Calculated properties

crystal  case  theory  shortest B–Ru bond length between adsorbate and surface [Å]  shortest H–Ru bond length between adsorbate and surface [Å]  longest B-H bond length in the adsorbate [Å]
BH2(ads) on Ru(0001) at a preadsorbed hfac coverage of 1.3 nm⁻²  1.59 nm² cell, hfac: hexafluoroacetylacetonate  rev-vdW-DF2  2.07  1.85  1.32